According to PBEsol on HSE06 geometries, F on O's site next to a vacancy of O in ZrSiO4 in I41/amd (charge -2, spin 1/2, about Cs symmetry, nucleus: Zr with 7 O at 2.23 to 2.79 Å and 1 Si at 2.52 Å, with the most spin) (remark: hardly checked against measurements for such a metal; much of the isotropic part may be the PAW potential's error; the isotropic part is numerically unsure by about 3 MHz; the orbital term is left out, and may be large; the isotropic part lacks core polarization) has an a_iso(⁹¹Zr) of 56.6 MHz.

At the r2SCAN on HSE06 geometries level, Cl_O–Si_Zr in m-zirconia (charge 0, spin 1/2, on the O site with 3 Zr at a mean 2.09 Å, about C1 symmetry, nucleus: Zr with 7 O at 2.05 to 2.32 Å, 5.65 Å from the atom with the most spin) (remark: hardly checked against measurements for such a metal; this charge is never the stable one; much of the isotropic part may be the PAW potential's error; the isotropic part is numerically unsure by about 3 MHz; the orbital term is left out, and may be large; the isotropic part lacks core polarization; in a test radical the isotropic part was over 25% off the all-electron value) shows an a_iso(⁹¹Zr) of -5.34 MHz.

According to DD-PBE0 on HSE06 geometries, Al_Hf–Si_Hf in HZO in Pc (polar orthorhombic phase, Hf and Zr in alternate (001) planes, charge 0, spin 1/2, about C1 symmetry, nucleus: Zr with 7 O at 2.02 to 2.37 Å, 2.15 Å from the atom with the most spin) (remark: a lower, rearranged state exists; the isotropic part is numerically unsure by about 3 MHz; the isotropic part lacks core polarization) has an a_iso(⁹¹Zr) of 6.57 MHz.

According to HSE06, C_O–Zr_Hf in ferroelectric orthorhombic hafnium oxide (charge -1, spin 1/2, on the O site with 4 Hf at a mean 2.18 Å, about C1 symmetry, nucleus: Zr with 6 O at 2.05 to 2.29 Å and 1 C at 2.19 Å, part of the defect, 2.19 Å from the atom with the most spin) (remark: this charge is never the stable one; the isotropic part is numerically unsure by about 3 MHz; the electron may be partly the host's own; the isotropic part lacks core polarization) has an a_iso(⁹¹Zr) of -41.7 MHz.